DFT results

Crystal; Space group; System; Theory; Result
Cs2HfF6; #164; electrons; r²SCAN + spin-orbit coupling; "thermoelectric power at 300 K and a carrier density of 1e+18 cm⁻³ -508 μV/K; thermoelectric power at 300 K and a carrier density of 1e+19 cm⁻³ -313 μV/K; thermoelectric power at 300 K and a carrier density of 1e+20 cm⁻³ -146 μV/K; thermoelectric power at 300 K and a carrier density of 1e+21 cm⁻³ -76 μV/K"
HgBeS2; #122; electrons; HSE06 + spin-orbit coupling; "thermoelectric power at 300 K and a carrier density of 1e+18 cm⁻³ -319 μV/K; thermoelectric power at 300 K and a carrier density of 1e+19 cm⁻³ -140 μV/K; thermoelectric power at 300 K and a carrier density of 1e+20 cm⁻³ -39 μV/K"
HoIrSi3; #107; holes; HSE06 hybrid DFT; "thermoelectric power at 300 K and a carrier density of 1e+18 cm⁻³ 2 μV/K; thermoelectric power at 300 K and a carrier density of 1e+19 cm⁻³ 2 μV/K; thermoelectric power at 300 K and a carrier density of 1e+20 cm⁻³ 2 μV/K; thermoelectric power at 300 K and a carrier density of 1e+21 cm⁻³ 1 μV/K"
NaSrAs; #189; holes; r²SCAN + spin-orbit coupling; "thermoelectric power at 300 K and a carrier density of 1e+18 cm⁻³ 435 μV/K; thermoelectric power at 300 K and a carrier density of 1e+19 cm⁻³ 244 μV/K; thermoelectric power at 300 K and a carrier density of 1e+20 cm⁻³ 96 μV/K; thermoelectric power at 300 K and a carrier density of 1e+21 cm⁻³ 62 μV/K"